transition-state theory on ωB97M-V//r²SCAN+rVV10 predicts that the reaction O-H* + Mo(cht)(CO)3 → O-Mo(CO)3(cht·H)* (Mo(cht)(CO)3 = tricarbonyl(cycloheptatriene)molybdenum) at a full inhibitor layer of (dimethylamino)trimethylsilane (bound by SiMe3(NMe2) + H* → SiC3H9* + C2H7N; 2.8 per nm²) on amorphous SiO2 with 4.1 OH per 100 Å² of surface (1.45 nm² supercell, gas pressure 10 Pa) (remark: not checked against measurements; an upper limit; from a constrained structure, not a true saddle; one patch of a glass that a learned potential made; the slab has a lower form; the true top may be higher; with estimated vibrations) has an Arrhenius activation energy of the reaction from the adsorbed state at 250 °C of 2.42 eV, a log k (base 10, k in s⁻¹) for the surface reaction from the adsorbed state at 250 °C of -10.7 and a log10 of the fraction of impinging molecules that react at 250 °C of -23.0. transition-state theory on HSE06-D3(BJ)//r²SCAN+rVV10 predicts that the reaction butanal → C4H8O* (in which the surface's Si-N bond parts) on amorphous Si3N4 with surface densities of 4.3 NH2 and 4.3 NH per nm² (1.16 nm² supercell, gas pressure 10 Pa) (remark: r2SCAN+rVV10 missed its lab check on sticking probabilities; its edge-sharing tetrahedra may be unusually reactive; one patch of a glass that a learned potential made; the slab has a lower form) has an Arrhenius activation energy of the reaction from the adsorbed state at 250 °C of 0.80 eV, a log k (base 10, k in s⁻¹) for the surface reaction from the adsorbed state at 250 °C of 3.4, a common logarithm of the rate coefficient for the reverse process (per second) at 250 °C of -3.1 and a log10(r_fwd / s⁻¹) per site at 250 °C, reverse reaction neglected of -3.1.